Calculations on SnPd2Ag3 [No. 5] (at 5 GPa) with r²SCAN yield a calculated band-gap energy of 0.00 eV.
With HSE, we obtain for GaZnAg6 [No. 123] an average DOS within approximately ±0.2 eV of the Fermi level of 0.288 states/eV per atom.
With r²SCAN, we obtain for tetragonal scheelite VBiO4 an a of 5.130 Å, a lattice parameter c of 11.62 Å, a mass density of 7.036 g/cm³ and an average nearest-neighbor distance of 1.846 Å. Experiment gives VBiO4 (I41/a) a = 5.147, c = 11.722 Å (tetragonal scheelite type). Experiment gives VBiO4 (pucherite, Pbcn) a density of 6.57 g/cm³ (calculated from X-ray cell).
With DD-RSH-CAM, we obtain for NaBrF2 [No. 166] (biaxial ε∥ = -2.4%, (0001) plane) a calculated minimum direct band gap of 5.812 eV and a median photon energy of the optical transitions of 14.54 eV.
Calculations on Al2BaB2O7 [No. 63] with r²SCAN-L (remark: doubtful: it includes the strain energy of another functional's geometry) yield an E_form of -2.97 eV/atom.
With r²SCAN+D3(BJ), we obtain for C4H4N8O2 [No. 14] (+1.2% strain applied along the [001] axis) a calculated minimum direct band gap of 2.535 eV.
Calculations on CSe2 [No. 136] (at 4.5 GPa) with HSE yield a calculated band-gap energy of 1.68 eV.
Calculations on Sn2Co [No. 140] (-2.25% strain applied along the [001] axis) with r²SCAN+rVV10 yield an average DOS within approximately ±0.2 eV of the Fermi level of 0.416 states/eV per atom.
Calculations on CdBH5 [No. 15] (biaxial ε∥ = -1%, (001) plane) with GGA-PBEsol yield a me* of 0.54 m0.
With PET-MAD-S 1.6 (machine-learned potential), we obtain for TeO3 [No. 167] a second-order elastic constant C44 of 168.4 GPa, a Poisson's ratio (Voigt–Reuss–Hill average) of 0.135, a longitudinal wave speed cL in a polycrystal of 6.394 km s⁻¹, a polycrystalline transverse sound velocity of 4.155 km s⁻¹ and an elastic Debye temperature θD of 600.1 K.
Calculations on ZnMnMg [No. 129] with GGA-PBEsol yield an E_form of 0.04 eV/atom.
Calculations on Y5LaSb6 [No. 12] with PET-OMat-S (machine-learned potential) yield a GH of 29.36 GPa, a Hill-averaged Young's modulus of 74.65 GPa, a Poisson's ratio (Voigt–Reuss–Hill average) of 0.271, a longitudinal wave speed cL in a polycrystal of 3.977 km s⁻¹, a polycrystalline transverse sound velocity of 2.228 km s⁻¹ and an elastic Debye temperature θD of 235.7 K.
With r²SCAN, we obtain for Zr5Zn4Al [P4/mmm] a mass density of 6.675 g/cm³, an average nearest-neighbor distance of 2.891 Å, an a of 3.177 Å, a lattice parameter c of 18.35 Å and a Zr-site bond distance averaged over the first neighbor shell of 3.009 Å.
With r²SCAN, we obtain for VNbLi2Se4 [No. 187] a GH of 49.77 GPa, a Hill-averaged Young's modulus of 120.9 GPa, a second-order elastic constant C11 of 157.5 GPa, a second-order elastic constant C12 of 42.29 GPa and a second-order elastic constant C13 of 32.74 GPa.
With B3PW91, we obtain for Mo2SSe3 [No. 25] a calculated band-gap energy of 1.90 eV.
With GGA-PBEsol, we obtain for BeTe [No. 136] an E_form of -0.28 eV/atom.
Calculations on CdMgBa2As4 [No. 119] with r²SCAN yield an E_form of -0.89 eV/atom.
With MACE-MPA-0 (machine-learned potential), we obtain for Hf2BiNaO6 [No. 12] (remark: without LO-TO splitting) a highest-frequency Γ mode without LO–TO splitting of 747 cm^-1.
With mBJ, we obtain for SnGeSi4N8 [No. 6] (+1% strain applied along the [100] axis) a me* of 0.50 m0.
Calculations on NiCo2HfO6 [R3] (+2.4% biaxial strain in the (0001) plane, other dimensions held) with MACE-MPA-0 (machine-learned potential) yield an E_strained − E_unstrained of 12.63 meV per atom and an average of the two in-plane principal stresses (tension taken as positive) of 7.733 GPa.
Calculations on In2BiSe [Imma] with r²SCAN yield a bulk modulus K of 51 GPa.
With r²SCAN+D3(BJ), we obtain for WTi2S2Se4 [P3m1] (on the lattice of WMo2S2Se4) an average nearest-neighbor distance of 2.480 Å and an average Ti-site bond length (6 nearest neighbors) of 2.507 Å.
Calculations on SmKSe2 [No. 166] (same cell size and shape as KSmTe2) with PBEsol+SOC yield an average DOS within approximately ±0.2 eV of the Fermi level of 2.032 states/eV per atom, a largest local spin magnetic moment μ_spin of 5.208 Bohr magnetons and a maximum absolute local orbital moment of 2.009 Bohr magnetons.
With r²SCAN, we obtain for VNbO5 [No. 129] a GH of 49.89 GPa, a Hill-averaged Young's modulus of 127.9 GPa, a second-order elastic constant C11 of 241.9 GPa, a second-order elastic constant C12 of 59.90 GPa and a second-order elastic constant C13 of 56.95 GPa.
With HSE, we obtain for Pb3P2Se6 [No. 147] (-2% strain applied along the [1-100] axis) a calculated minimum direct band gap of 1.894 eV, an E_strained − E_unstrained of 0.974 meV per atom and a uniaxial stress (+ tensile, − compressive) of -0.509 GPa.
Calculations on Al2Pt4MnV [No. 99] (+1.5% shear, axes [100] and [001]) with PET-OMat-S (machine-learned potential) yield an E_strained − E_unstrained of 0.825 meV per atom and a shear stress of 1.178 GPa.
With GGA-PBEsol, we obtain for MoTa3C4 [No. 166] an E_form of -0.49 eV/atom.
Calculations on AlCu4Co2 [No. 12] with PET-OMat-S (machine-learned potential) yield a volume per atom of 11.8 Å3/atom.
With r²SCAN, we obtain for TlLi2AsS4 [No. 121] (under biaxial strain of +1.5% in the (100) plane, other dimensions fixed) a strong-absorption edge at α = 10 × 10⁴ cm⁻¹ of 3.194 eV, a reflectivity at 589 nm of 20.93 %, a n(589 nm) of 2.686, an Im(ñ) at 589 nm of 0.056, a n(193 nm) of 2.168 and an Im(ñ) at 193 nm of 1.887.
Calculations on CaCdAs [C2/m] with SevenNet-l3i5+D3(BJ) (machine-learned potential) yield a GH of 18.97 GPa, a Hill-averaged Young's modulus of 50.24 GPa, a Poisson's ratio (Voigt–Reuss–Hill average) of 0.324, a longitudinal wave speed cL in a polycrystal of 3.818 km s⁻¹, a polycrystalline transverse sound velocity of 1.947 km s⁻¹ and an elastic Debye temperature θD of 221.7 K.
With PBEsol+D3(BJ), we obtain for CaAsF [No. 63] (remark: doubtful: the k-mesh, or the interpolation on it, may be too coarse) an average DOS within approximately ±0.2 eV of the Fermi level of 0.116 states/eV per atom.
Calculations on Ga4CdSe7 [No. 15] with GGA-PBEsol yield a volume per atom of 26.1 Å3/atom.